Simulation summary

At the DFT (PBEsol) level, the (110) face of Tl2Se5 (No. 12) (d_slab = 12.3 Å) (remark: doubtful: this method may have relaxed the cell to another structure than the given one) shows a calculated energy gap of 0.50 eV.

At the rVV10 level, a nanosheet of Tl2HfSe3 (No. 11) (2L) shows a calculated energy gap of 0.68 eV.

At the MS0 level, the (001) surface of SrIr4In6 (I-42m) (10.0 Å film) shows a calculated energy gap of 0.00 eV.

According to r2SCAN meta-GGA, the (010) surface of CaMg5Ag2 (Immm) (4.3 Å film) has a calculated energy gap of 0.00 eV.